Calculated properties

Task: estimate the PW91 result for a sheet of WMoS2Se2.
Answer: electron effective mass 0.44 m0

Task: estimate the PBE result for HfFeSe (space group F-43m) (+2.4% uniaxial strain along [111]) (remark: doubtful: it includes the strain energy of another functional's geometry).
Answer: elastic strain energy -1.455 meV/atom